First-principles data

Co9Ge (space group #155) | r²SCAN | largest site-resolved magnetic moment: 1.97 Bohr magnetons | saturation magnetization: 1.63 T | absolute spin polarisation at the Fermi level: 63 % | energy by which FM order is favored over the best competing order: 116 meV per magnetic atom
Fe2SBr2 (space group C2/m) | r2SCAN+rVV10 | largest site-resolved magnetic moment: 3.42 Bohr magnetons | saturation magnetization: 0.00 T
Fe4Mo3O15 (space group #143) | r2SCAN+U (remark: the magnetic order is undecided) | largest site-resolved magnetic moment: 3.89 Bohr magnetons | saturation magnetization: 0.00 T | energy by which FM order is favored over the best competing order: -140 meV per magnetic atom
Fe3Sc5O12 (space group #187) | r²SCAN | largest site-resolved magnetic moment: 3.67 Bohr magnetons | saturation magnetization: 0.00 T | energy by which FM order is favored over the best competing order: -296 meV per magnetic atom
inverse Heusler Fe2CoGa | r²SCAN | largest site-resolved magnetic moment: 2.79 Bohr magnetons | saturation magnetization: 1.59 T | absolute spin polarisation at the Fermi level: 51 % | energy by which FM order is favored over the best competing order: 104.4 meV per magnetic atom [measured: Fe2CoGa (L2_1, Fm-3m): saturation moment per atom 1.27 μB]
RuV2O6 (space group #4) | r2SCAN+U | largest site-resolved magnetic moment: 0.82 Bohr magnetons | saturation magnetization: 0.00 T
MgTi2V2N5 (space group #12) | r²SCAN | largest site-resolved magnetic moment: 1.30 Bohr magnetons | saturation magnetization: 0.00 T | absolute spin polarisation at the Fermi level: 0.00 % | energy by which FM order is favored over the best competing order: -175 meV per magnetic atom
V4SiAs4 (space group Pmc21) | r2SCAN+rVV10 | largest site-resolved magnetic moment: 1.52 Bohr magnetons | saturation magnetization: 0.00 T | absolute spin polarisation at the Fermi level: 2 %
Mg2CrBi (space group #164) | r2SCAN+rVV10 | largest site-resolved magnetic moment: 3.27 Bohr magnetons | saturation magnetization: 0.00 T | absolute spin polarisation at the Fermi level: 0.00 %
Mg3CrSe4 (space group #221) | r²SCAN | largest site-resolved magnetic moment: 3.72 Bohr magnetons | saturation magnetization: 0.29 T | absolute spin polarisation at the Fermi level: 100 % | energy by which FM order is favored over the best competing order: 99 meV per magnetic atom
Co3WN5 (space group #20) | r²SCAN | largest site-resolved magnetic moment: 1.91 Bohr magnetons | saturation magnetization: 0.00 T | absolute spin polarisation at the Fermi level: 0.00 %
MnNb2S4 (space group #164) | r2SCAN+rVV10 | largest site-resolved magnetic moment: 3.97 Bohr magnetons | saturation magnetization: 0.00 T | absolute spin polarisation at the Fermi level: 0.00 % | energy by which FM order is favored over the best competing order: -101 meV per magnetic atom
Ga5TiO4 (space group #194) | r²SCAN (remark: the magnetic order is undecided) | largest site-resolved magnetic moment: 0.58 Bohr magnetons | saturation magnetization: 0.00 T | absolute spin polarisation at the Fermi level: 0.00 % | energy by which FM order is favored over the best competing order: -1 meV per magnetic atom
Co2Rh4Be3Al2 (space group #139) | GGA-PBEsol | largest site-resolved magnetic moment: 1.59 Bohr magnetons | saturation magnetization: 0.00 T | absolute spin polarisation at the Fermi level: 0.00 % | energy by which FM order is favored over the best competing order: -7 meV per magnetic atom
K4Mg2OsTaO6F6 (space group I4/mmm) | r2SCAN+U+rVV10 | largest site-resolved magnetic moment: 1.28 Bohr magnetons | saturation magnetization: 0.00 T | energy by which FM order is favored over the best competing order: -112 meV per magnetic atom
barium cuprate (BaCuO2) (space group #5) | r2SCAN+U+rVV10 | largest site-resolved magnetic moment: 0.54 Bohr magnetons | saturation magnetization: 0.00 T | energy by which FM order is favored over the best competing order: -68 meV per magnetic atom
MgFe4O5 (space group #2) | r2SCAN+U | largest site-resolved magnetic moment: 3.40 Bohr magnetons | saturation magnetization: 0.00 T | energy by which FM order is favored over the best competing order: -38 meV per magnetic atom
Lu2CuMnO5 (space group P-6m2) | r2SCAN+U | largest site-resolved magnetic moment: 3.26 Bohr magnetons | saturation magnetization: 0.00 T | energy by which FM order is favored over the best competing order: -15 meV per magnetic atom
K2Ru2O3(PO4)2 (space group #155) | HSE | largest site-resolved magnetic moment: 1.31 Bohr magnetons | saturation magnetization: 0.00 T
Na2SnOsO6 (space group #146) | r²SCAN (remark: the magnetic order is undecided) | largest site-resolved magnetic moment: 0.80 Bohr magnetons | saturation magnetization: 0.00 T
BiCrBPTe6 (space group #148) | r2SCAN+rVV10 | largest site-resolved magnetic moment: 3.10 Bohr magnetons | saturation magnetization: 0.12 T | energy by which FM order is favored over the best competing order: 1 meV per magnetic atom
Ba2CrRuO6 (space group P-3m1) | r²SCAN | largest site-resolved magnetic moment: 2.17 Bohr magnetons | saturation magnetization: 0.00 T
VCr2CoAs3 (space group #12) | r2SCAN+rVV10 | largest site-resolved magnetic moment: 3.22 Bohr magnetons | saturation magnetization: 0.44 T | absolute spin polarisation at the Fermi level: 80 % | energy by which FM order is favored over the best competing order: -20.5 meV per magnetic atom
MnRuF5 (space group #2) | r2SCAN+U | largest site-resolved magnetic moment: 4.17 Bohr magnetons | saturation magnetization: 0.00 T | energy by which FM order is favored over the best competing order: -8.3 meV per magnetic atom